Simulation summary

When the (010) surface of TiVO4 (space group Imm2) (3.8 Å film) is calculated with PBEsol+DMFT, the maximum dynamically screened moment of a d shell in the paramagnetic state is 0.788 μB, the largest unscreened (instantaneous) d-shell local moment is 1.575 μB and the quasiparticle mass enhancement is 4.398.
When Pt substituting for Zr (3-fold site) in hexagonal ZrO (space group P-62m) (5.56% Pt) is calculated with TASK, the density of states within about 0.4 eV of the Fermi energy is 0.118 states/eV per atom.
When orthorhombic KH$_{2}$MnPO$_{5}$(100) surface (space group Pmn2$_{1}$) (5.7 Å slab) is calculated with r²SCAN (remark: not the ground state), the specific surface energy is 0.50 J/m^2.
When a selenium substitutional on nitrogen in orthorhombic ZnGaNO (space group Pca2$_{1}$) (1-in-8 replacement) is calculated with LDA (remark: doubtful: it includes the strain energy of another functional's geometry), the substitution energy is 2.60 eV.
When the (100) surface of K2CuVS4 (space group Fddd) (6.7 Å film) is calculated with GGA-PBEsol, the net spin moment is 0.16 μB/atom.
When a neutral silver vacancy in tetragonal Au$_{3}$Ag$_{2}$ intermetallic (space group P4/m) (supercell size: 30 atoms, chemical potential limit: Au-rich) is calculated with GGA-PBEsol, the E$_{form}$ is 0.71 eV.
When orthorhombic Ba$_{3}$SrPBr$_{5}$ (space group Imm2) is calculated with HSE (remark: doubtful: the cell and its end members may not have kept one structure), the mixing energy relative to Sr$_{4}$PBr$_{5}$ and Ba$_{4}$PBr$_{5}$ in the C2/m structure is -4.721 meV/atom.
When a cobalt substitutional on copper in tetragonal Cu$_{2}$MnGeSe$_{4}$ (space group I$\bar{4}$2m) (1-in-8 replacement) is calculated with r²SCAN, the density of states within about 0.4 eV of the Fermi energy is 0.214 states/eV per atom, the spin polarisation of the electronic states near the Fermi level is -50.32 %, the total magnetization of the cell is 21.96 μB and the maximum spin magnetic moment on a single atom is 4.246 μB.
When an antimony substitutional on tellurium (4-fold site) in monoclinic cesium aluminum telluride CsAlTe$_{2}$ (space group C2) (1-in-16 replacement) is calculated with HLE17, the total magnetization of the cell is 1 μB and the maximum spin magnetic moment on a single atom is 0.370 μB.
We ran GGA-PBEsol on a cobalt substitutional on germanium in tetragonal manganese gallium germanide MnGaGe (space group P4/nmm) (1-in-8 replacement) and found that its length of lattice vector a is 3.845 Å, its c is 5.797 Å, its mean dopant-site bond length (CN = 9) is 2.474 Å and its volume change per atom is -0.967 %.
When tetragonal uranium nickel antimonide UNiSb$_{2}$ (space group P4/nmm) is calculated with GGA-PBEsol, the net spin moment is 0.41 μB/atom.
When a lead substitutional on aluminum in rhombohedral Nb$_{3}$Mo$_{3}$PtAl intermetallic (space group R3) (1-in-4 replacement) is calculated with HSE, the density of states within about 0.4 eV of the Fermi energy is 0.740 states/eV per atom.